Simulation summary

compound  space group  system  functional  remark  result
SiO2 on Si0.75Ge0.25(110) biaxially strained to the Si lattice constant  -  Si atom (bonded to 2 Si at 2.32 to 2.35 Å and 1 Ge at 2.39 Å; 2.4 Å from the defect's centre; 4.6 Å into the Si0.75Ge0.25 from the interface) at a Si vacancy (charge -1; spin moment 1 μB; 4.5 Å into the Si0.75Ge0.25 from the interface) in a stack  r2SCAN ΔSCF on HSE06 geometries  atoms' shifts narrowly missed their lab check; one small model of the interface; the mean of any spin-split line; includes a move of the unpaired electrons, which photoemission may not show; the frozen core made Si's shifts 12% too large in test molecules  Si 2p BE shift vs. the same atom without the defect -0.90 eV
4H-SiC  P63mc, no. 186  S at the C position (SC), 4H polytype, charge 0, on the C site with 4 Si at 1.88 to 1.90 Å, atom: Si with 3 C at 1.85 Å, 1 S at 2.49 Å and 3 Si at 2.51 to 2.53 Å, 2.5 Å from the defect  PBEsol ΔSCF on r2SCAN geometries  such values missed their lab check; the frozen core may make Si's shifts 10 to 20% too large  Si 2p BE shift referenced to the same crystallographic site in the pristine host -0.91 eV; Si 2p core-level shift with respect to the site-averaged pristine bulk value -0.93 eV
diamond cubic Si  -  Ga-N pair (GaSi–NSi), charge 0, atom: Si with 1 N at 1.87 Å and 3 Si at 2.38 to 2.43 Å, 1.9 Å from the defect  HSE06 ΔSCF on r2SCAN geometries  such values missed their lab check; one k-point can split like atoms by about 0.3 eV; the frozen core may make Si's shifts 10 to 20% too large  binding-energy shift of the Si 2p photoemission peak from its position in the defect-free material 1.09 eV
HfO2/SiO2/Si0.5Ge0.5(001) (channel strained to Si)  -  Si atom (bonded to 4 O at 1.60 to 1.63 Å; 2.5 Å into the amorphous SiO2 from the SiO2/HfO2 interface nearest the channel's upper face) in a stack  HSE06 ΔSCF  atoms' shifts narrowly missed their lab check; one small model of the interface; the alloy is an ordered stand-in; the frozen core made Si's shifts 12% too large in test molecules; includes this model's interface dipole  Si 2p core-level shift with respect to the mean binding energy in the Si0.5Ge0.5 interior 3.55 eV
HfO2/SiO2 on Si0.75Ge0.25(001) strained to Si  -  Si atom (bonded to 1 O at 1.69 Å and 2 Ge at 2.46 to 2.47 Å; 0.0 Å from the defect's centre; at the Si0.75Ge0.25/SiO2 interface at the channel's lower face) at a Si dangling bond (backed by two Ge and one O) (charge -1; at the Si0.75Ge0.25/SiO2 interface at the channel's lower face) in a stack  PBEsol ΔSCF on HSE06 geometries  atoms' shifts narrowly missed their lab check; one small model of the interface; the alloy is an ordered stand-in; the frozen core made Si's shifts 12% too large in test molecules  ΔBE(Si 2p) vs. the interior average of defect-free Si0.75Ge0.25 -0.29 eV; initial-state component of the Si 2p binding-energy shift, referenced to the average peak position inside the pristine Si0.75Ge0.25 -0.62 eV; final-state shift ΔE_fin(Si 2p) relative to the defect-free Si0.75Ge0.25 interior mean 0.33 eV
non-crystalline La2O3 layer over a non-crystalline SiO2 underlayer  -  Si atom (bonded to 4 O at 1.62 to 1.63 Å; 5.8 Å into the amorphous SiO2 from the interface) in a stack  r2SCAN ΔSCF on HSE06 geometries  atoms' shifts narrowly missed their lab check; one small model of the interface; the frozen core made Si's shifts 12% too large in test molecules  ΔE_B(Si 2p) referenced to the average line position inside the a-SiO2 layer -0.13 eV
SiO2 on polar 4H-SiC surfaces  -  Si atom (bonded to 4 C at 1.79 to 1.92 Å; 1.8 Å from the defect's centre; 1.4 Å into the 4H-SiC from the interface at the C face (000-1) of 4H-SiC) at a C dangling bond (backed by three Si) (charge -1; 0.8 Å into the 4H-SiC from the interface at the C face (000-1) of 4H-SiC) in a stack  r2SCAN ΔSCF on HSE06 geometries  atoms' shifts narrowly missed their lab check; one small model of the interface; the frozen core made Si's shifts 12% too large in test molecules  Si 2p BE shift vs. the same atom without the defect -0.99 eV
beta-Si3N4  -  O at the N position (ON), charge +1, on the N site with 3 Si at 1.73 Å, atom: Si with 3 N at 1.71 Å and 1 O at 1.80 Å, 1.8 Å from the defect  HSE06 ΔSCF on r2SCAN geometries  such values missed their lab check; the frozen core may make Si's shifts 10 to 20% too large  binding-energy shift of the Si 2p photoemission peak from its position in the defect-free material 1.37 eV